At the hybrid DFT (HSE06) level, Au3Ag2In (P-6m2) (+2.25% shear, axes [11-20] and [0001]) shows a density of states within about 0.2 eV of the Fermi level of 0.223 states/eV per atom, an energy relative to the unstrained cell of 0.482 meV/atom and a shear stress of 0.445 GPa.
According to DFT-PBEsol, NbPt2 (I4/mmm) has a density of states within about 0.2 eV of the Fermi level of 0.478 states/eV per atom, a mean Fermi velocity of 4.697 10⁵ m/s, a shear modulus (Hill average) of 69.99 GPa, a Young's modulus (Hill average) of 193.0 GPa, an elastic constant C11 of 305.4 GPa and an elastic constant C12 of 286.1 GPa.
At the rVV10 level, XeBr2 (xenon dibromide) (I4/mmm) shows a theoretical band gap of 1.5 eV.
According to vdW-DF-C09, CaAg4P2 (Cmmm) (+1.6% biaxial strain parallel to (001)) has a density of states within about 0.2 eV of the Fermi level of 0.259 states/eV per atom, an energy relative to the unstrained cell of 3.611 meV/atom and a mean in-plane stress, positive in tension of 1.925 GPa.